Simulation summary

## AgRuO₄ (silver ruthenium oxide) (I4₁/a)
r2SCAN+DMFT at 600 K results
remark: with mostly assumed scattering
paramagnetic DMFT electronic thermal conductivity at 600 K: 6.1 W m⁻¹ K⁻¹

## intermetallic Gd₂Co₂Al (Immm)
r2SCAN+DMFT at 600 K with a fixed double counting results
remark: with mostly assumed scattering
paramagnetic DMFT electronic thermal conductivity at 600 K: 23.2 W m⁻¹ K⁻¹

## Fe3Co5 (Cmmm), u: 0.5, j: 0.1, double counting: fixed, bands: r2scan, kelvin: 600
r2SCAN+DMFT at 600 K with U = 0.5 eV, J = 0.1 eV and a fixed double counting results
remark: with mostly assumed scattering
paramagnetic DMFT electronic thermal conductivity at 600 K: 76.2 W m⁻¹ K⁻¹

## Re7Ni9 (I4/mmm)
r2SCAN+DMFT at 600 K with a fixed double counting results
remark: with mostly assumed scattering
paramagnetic DMFT electronic thermal conductivity at 600 K: 48.1 W m⁻¹ K⁻¹

## intermetallic V₇Pt (Im3̄m)
r2SCAN+DMFT at 600 K with a fixed double counting results
remark: with mostly assumed scattering
paramagnetic DMFT electronic thermal conductivity at 600 K: 45.7 W m⁻¹ K⁻¹

## intermetallic Fe₃Ni₅ (Cmmm), j: 0.3, double counting: fixed, bands: r2scan, kelvin: 600
r2SCAN+DMFT at 600 K with J = 0.3 eV and a fixed double counting results
remark: with mostly assumed scattering
paramagnetic DMFT electronic thermal conductivity at 600 K: 37.1 W m⁻¹ K⁻¹

## intermetallic CoNiGa₂ (P4/mmm)
r2SCAN+DMFT at 600 K with a fixed double counting results
remark: with mostly assumed scattering
paramagnetic DMFT electronic thermal conductivity at 600 K: 52.6 W m⁻¹ K⁻¹

## intermetallic Co₅Al₆ (Immm)
r2SCAN+DMFT at 600 K with a fixed double counting results
remark: with mostly assumed scattering
paramagnetic DMFT electronic thermal conductivity at 600 K: 26.4 W m⁻¹ K⁻¹

## intermetallic Sc₆Pd₅ (Immm)
r2SCAN+DMFT at 600 K with a fixed double counting results
remark: with mostly assumed scattering
paramagnetic DMFT electronic thermal conductivity at 600 K: 30.3 W m⁻¹ K⁻¹

## SrIr2O6 (P-31m)
r2SCAN+DMFT at 600 K results
remark: with mostly assumed scattering
paramagnetic DMFT electronic thermal conductivity at 600 K: 2.9 W m⁻¹ K⁻¹

## Mn₃CoSi₄ (manganese cobalt silicide) (R3)
r2SCAN+DMFT at 600 K with a fixed double counting results
remark: with mostly assumed scattering
paramagnetic DMFT electronic thermal conductivity at 600 K: 6.3 W m⁻¹ K⁻¹

## Fe₃GaSi₂ (iron gallium silicide) (P6/mmm), j: 0.1, double counting: fixed, bands: r2scan, kelvin: 600
r2SCAN+DMFT at 600 K with J = 0.1 eV and a fixed double counting results
remark: with mostly assumed scattering
paramagnetic DMFT electronic thermal conductivity at 600 K: 36.0 W m⁻¹ K⁻¹

## Fe5Ga2Si (R-3m), j: 0.3, double counting: fixed, bands: r2scan, kelvin: 600
r2SCAN+DMFT at 600 K with J = 0.3 eV and a fixed double counting results
remark: with mostly assumed scattering
paramagnetic DMFT electronic thermal conductivity at 600 K: 8.6 W m⁻¹ K⁻¹

## intermetallic GdCo₃Ga₂ (P6/mmm)
r2SCAN+DMFT at 600 K with a fixed double counting results
remark: with mostly assumed scattering
paramagnetic DMFT electronic thermal conductivity at 600 K: 22.1 W m⁻¹ K⁻¹

## HfCoGe (hafnium cobalt germanide) (P6̄2m)
r2SCAN+DMFT at 600 K with a fixed double counting results
remark: with mostly assumed scattering
paramagnetic DMFT electronic thermal conductivity at 600 K: 11.2 W m⁻¹ K⁻¹

## intermetallic CoOs (Pmma)
r2SCAN+DMFT at 600 K with a fixed double counting results
remark: with mostly assumed scattering
paramagnetic DMFT electronic thermal conductivity at 600 K: 61.3 W m⁻¹ K⁻¹